Simulation summary

DFT-PBEsol run on GdIr₂Ga₂ (space group I4/mmm, No. 139) finished: bulk modulus B = 147 GPa
PET-OMat-S (machine-learned potential) run on Hf₄AuSnN₂ (space group P6̄m2, No. 187) finished: bulk modulus B = 158 GPa
MACE-MPA-0 (machine-learned potential) run on MgRuPb2O6 (space group C2/m) finished: bulk modulus B = 113 GPa
MACE-MPA-0 (machine-learned potential) run on SrCaCu2Ga2 (space group P-3m1) finished: bulk modulus B = 39 GPa
PET-OMAD-S (machine-learned potential) run on LiRhSe₂ (space group R3̄m, No. 166) finished: bulk modulus B = 62 GPa
DFT-HSE06 run on MgLaAuGa (space group F4̄3m, No. 216) finished: bulk modulus B = 66 GPa
PET-OMAD-S (machine-learned potential) run on In₂GaSb₃ (space group I4̄m2, No. 119) finished: bulk modulus B = 44 GPa
SevenNet-0+D3(BJ) (machine-learned potential) run on NaGaGe (space group P63/mmc) (remark: doubtful: it relaxed to a cell whose proportions differ from the given one's by over 8%) finished: bulk modulus B = 34 GPa
PET-OMat-S (machine-learned potential) run on CuHg₂GaTeS₃ (space group P1, No. 1) finished: bulk modulus B = 52 GPa
DFT-PBEsol run on GaAl₂Sb₃ (space group P3m1, No. 156) finished: bulk modulus B = 53 GPa
DFT-PBEsol run on TaNbVN₃ (space group Amm2, No. 38) finished: bulk modulus B = 343 GPa
HSEsol run on Mg₂Sc₆O (space group Fm3̄m, No. 225) finished: bulk modulus B = 68 GPa